F at a subsurface interstitial site of Ru(0001), 1.7 F atoms/nm², most stable site 2.15 to 4.3 Å deep
functional: rev-vdW-DF2
lowest of the three vibrational frequencies of F (host atoms fixed): 451 cm⁻¹
second lowest of the three F normal-mode frequencies in a rigid host: 452 cm⁻¹
highest of the three vibrational frequencies of F (host atoms fixed): 556 cm⁻¹

added fluorine atom in amorphous W2N, in one cell, at the most stable site, with nearby atoms W 2.14, W 2.29, N 2.39, W 2.51, W 2.61, W 2.70 Å away
functional: r2SCAN meta-GGA
remark: a most stable site has a host atom moved to another place, and a lower one may have been missed; a learned potential made the glass
lowest of the three F vibrational frequencies with host atoms fixed: 175 cm⁻¹
middle of the three F normal-mode frequencies in a rigid host: 306 cm⁻¹
highest of the three F vibrational frequencies with host atoms fixed: 402 cm⁻¹

atomic fluorine incorporated interstitially just below the Si-terminated (111) facet of C54 TiSi2, axes a < b < c, 1.5 F atoms/nm², most stable site 2.15 to 4.3 Å deep
functional: rev-vdW-DF2
remark: the clean surface is partly reconstructed; a host atom moved far off its site
lowest of the three vibrational frequencies of F (host atoms fixed): 229 cm⁻¹
second lowest of the three F normal-mode frequencies in a rigid host: 308 cm⁻¹
highest of the three vibrational frequencies of F (host atoms fixed): 348 cm⁻¹

F adsorbed on Si-terminated CoSi2(111), the most weakly bound atom of an adsorbed layer of 10.1 F atoms/nm² (5 per cell), with the others left on the surface, most stable site
functional: rev-vdW-DF2
lowest of the three vibrational frequencies of F (host atoms fixed): 18 cm⁻¹
second lowest of the three F normal-mode frequencies in a rigid host: 96 cm⁻¹
highest of the three vibrational frequencies of F (host atoms fixed): 642 cm⁻¹

subsurface interstitial F under the Al-terminated γ-TiAl(110) surface, indices of the four-atom cell, 1.5 F atoms/nm², most stable site up to 2.15 Å deep
functional: rev-vdW-DF2
lowest of the three vibrational frequencies of F (host atoms fixed): 321 cm⁻¹
second lowest of the three F normal-mode frequencies in a rigid host: 340 cm⁻¹
highest of the three vibrational frequencies of F (host atoms fixed): 371 cm⁻¹

transition state for diffusion of F into the stepped Mo(321) surface, 1.8 F atoms/nm², between its most stable site up to 2.15 Å deep and that 2.15 to 4.3 Å deep
functional: rev-vdW-DF2
lower of the two F vibrational frequencies perpendicular to the path (host atoms fixed): 365 cm⁻¹
ν_⊥(F) (higher of two modes perpendicular to the path, fixed host): 585 cm⁻¹

added fluorine atom in amorphous Ta4N5, in one cell, at the most stable site, with nearby atoms Ta 2.09, Ta 2.25, Ta 2.40 Å away
functional: r2SCAN meta-GGA
remark: a most stable site has a host atom moved to another place, and a lower one may have been missed; a learned potential made the glass
lowest of the three F vibrational frequencies with host atoms fixed: 261 cm⁻¹
middle of the three F normal-mode frequencies in a rigid host: 286 cm⁻¹
highest of the three F vibrational frequencies with host atoms fixed: 408 cm⁻¹

added fluorine atom in amorphous Ti35Si22N43, in one cell, at the highest saddle of the easiest endless path, with nearby atoms Si 1.76, Ti 1.98, N 2.30 Å away
functional: r2SCAN meta-GGA
remark: a learned potential made the glass; no mode is imaginary here, as the unstable one also moves the host
lowest of the three F vibrational frequencies with host atoms fixed: 163 cm⁻¹
middle of the three F normal-mode frequencies in a rigid host: 356 cm⁻¹
highest of the three F vibrational frequencies with host atoms fixed: 488 cm⁻¹

atomic F on the Ir(111) surface, the most weakly bound atom of an adsorbed layer of 5.2 F atoms/nm² (3 per cell), with the others left on the surface, most stable site
functional: rev-vdW-DF2
remark: metastable, as a structure with another adatom moved lies lower
lowest of the three vibrational frequencies of F (host atoms fixed): 108 cm⁻¹
second lowest of the three F normal-mode frequencies in a rigid host: 147 cm⁻¹
highest of the three vibrational frequencies of F (host atoms fixed): 531 cm⁻¹

added fluorine atom in amorphous Ru50Ta50, in one cell, at the most stable site, with nearby atoms Ta 2.15, Ta 2.16, Ru 2.28, Ta 2.28, Ta 2.68 Å away
functional: r2SCAN meta-GGA
remark: a learned potential made the glass
lowest of the three F vibrational frequencies with host atoms fixed: 252 cm⁻¹
middle of the three F normal-mode frequencies in a rigid host: 327 cm⁻¹
highest of the three F vibrational frequencies with host atoms fixed: 346 cm⁻¹

F at a subsurface interstitial site of W(110), the most weakly bound atom of an adsorbed layer of 5.3 F atoms/nm² (3 per cell), with the others left on the surface, most stable site 2.15 to 4.3 Å deep
functional: rev-vdW-DF2
lowest of the three vibrational frequencies of F (host atoms fixed): 393 cm⁻¹
second lowest of the three F normal-mode frequencies in a rigid host: 543 cm⁻¹
highest of the three vibrational frequencies of F (host atoms fixed): 555 cm⁻¹

atomic F on the Rh(111) surface, the most weakly bound atom of an adsorbed layer of 10.6 F atoms/nm² (6 per cell), with the others left on the surface, most stable site
functional: rev-vdW-DF2
lowest of the three vibrational frequencies of F (host atoms fixed): 99 cm⁻¹
second lowest of the three F normal-mode frequencies in a rigid host: 106 cm⁻¹
highest of the three vibrational frequencies of F (host atoms fixed): 521 cm⁻¹

fluorine interstitial in the subsurface region of tetragonal MoSi2(112) (Si-terminated), the most weakly bound atom of an adsorbed layer of 4.8 F atoms/nm² (4 per cell), with the others left on the surface, most stable site 2.15 to 4.3 Å deep
functional: rev-vdW-DF2
remark: metastable, as a structure with a displaced host atom lies lower
lowest of the three vibrational frequencies of F (host atoms fixed): 328 cm⁻¹
second lowest of the three F normal-mode frequencies in a rigid host: 384 cm⁻¹
highest of the three vibrational frequencies of F (host atoms fixed): 405 cm⁻¹

added fluorine atom in amorphous MoN, in one cell, at the most stable site, with nearby atoms Mo 2.14, Mo 2.16, N 2.53 Å away
functional: r2SCAN meta-GGA
remark: a learned potential made the glass
lowest of the three F vibrational frequencies with host atoms fixed: 238 cm⁻¹
middle of the three F normal-mode frequencies in a rigid host: 256 cm⁻¹
highest of the three F vibrational frequencies with host atoms fixed: 414 cm⁻¹

F(ads) on the (Al,Sc)-terminated (111) face of Al3Sc, the most weakly bound atom of an adsorbed layer of 10.3 F atoms/nm² (9 per cell), with the others left on the surface, most stable site
functional: rev-vdW-DF2
remark: metastable, as a structure with a displaced host atom lies lower
lowest of the three vibrational frequencies of F (host atoms fixed): 245 cm⁻¹
second lowest of the three F normal-mode frequencies in a rigid host: 299 cm⁻¹
highest of the three vibrational frequencies of F (host atoms fixed): 327 cm⁻¹